Pd$_4$TiZrHfAs$_4$ (Pm) / r2SCAN / modulus of rigidity (G) 56.2 GPa / modulus of elasticity 148 GPa / Poisson ratio 0.32 / crystal density 8.97 g/cc / bulk modulus 136 GPa / elastic anisotropy (universal index) 0.23
C$_{15}$H$_{11}$ClO (P-1) / r2SCAN+rVV10 / modulus of rigidity (G) 5.3 GPa / modulus of elasticity 13.9 GPa / Poisson ratio 0.32 / crystal density 1.46 g/cc / bulk modulus 12.0 GPa / elastic anisotropy (universal index) 4.2
TaKCl$_6$ (C2/c) / r2SCAN+rVV10 / modulus of rigidity (G) 8.2 GPa / modulus of elasticity 21.1 GPa / Poisson ratio 0.29 / crystal density 3.46 g/cc / bulk modulus 16.6 GPa / elastic anisotropy (universal index) 0.88
Y3CuZn2 (P4/mmm) / r2SCAN / modulus of rigidity (G) 35.6 GPa / modulus of elasticity 90.8 GPa / Poisson ratio 0.28 / crystal density 5.80 g/cc / bulk modulus 67.8 GPa / elastic anisotropy (universal index) 0.19
(VO)$_2$F$_4$·3H$_2$O (C2/c) / r2SCAN+U+rVV10 / modulus of rigidity (G) 22.0 GPa / modulus of elasticity 55.4 GPa / Poisson ratio 0.26 / crystal density 2.80 g/cc / bulk modulus 36.2 GPa / elastic anisotropy (universal index) 0.49
BiAlPd$_2$Hf$_2$ (I-42d) / r2SCAN / modulus of rigidity (G) 58.0 GPa / modulus of elasticity 151 GPa / Poisson ratio 0.30 / crystal density 10.7 g/cc / bulk modulus 125 GPa / elastic anisotropy (universal index) 0.16
Ti4VRu5 (P4/mmm) / r2SCAN / modulus of rigidity (G) 115 GPa / modulus of elasticity 297 GPa / Poisson ratio 0.29 / crystal density 8.74 g/cc / bulk modulus 233 GPa / elastic anisotropy (universal index) 0.27
Au$_2$AgF$_{12}$ (P-1) / r2SCAN+rVV10 / modulus of rigidity (G) 9.8 GPa / modulus of elasticity 26.0 GPa / Poisson ratio 0.32 / crystal density 5.97 g/cc / bulk modulus 24.2 GPa / elastic anisotropy (universal index) 1.0
Sr5Al2Bi (I4/mcm, No. 140) / r2SCAN / modulus of rigidity (G) 16.7 GPa / modulus of elasticity 41.3 GPa / Poisson ratio 0.23 / crystal density 3.89 g/cc / bulk modulus 25.6 GPa / elastic anisotropy (universal index) 0.69
RbFeH$_2$P$_2$O$_6$ (P6$_3$mc) / r2SCAN+U / modulus of rigidity (G) 28.8 GPa / modulus of elasticity 72.8 GPa / Poisson ratio 0.26 / crystal density 3.16 g/cc / bulk modulus 37.2 GPa / elastic anisotropy (universal index) 3.7
GaMo$_2$C (C2/m) / r2SCAN / modulus of rigidity (G) 97.9 GPa / modulus of elasticity 253 GPa / Poisson ratio 0.29 / crystal density 8.54 g/cc / bulk modulus 200 GPa / elastic anisotropy (universal index) 0.41; vs observed: GaMo2C (P63/mmc): density = 8.79 g/cm³ (theoretical density from lattice parameters)
Ni8Zn2Sn (C2/m) / r2SCAN / modulus of rigidity (G) 70.7 GPa / modulus of elasticity 188 GPa / Poisson ratio 0.33 / crystal density 9.32 g/cc / bulk modulus 184 GPa / elastic anisotropy (universal index) 1.2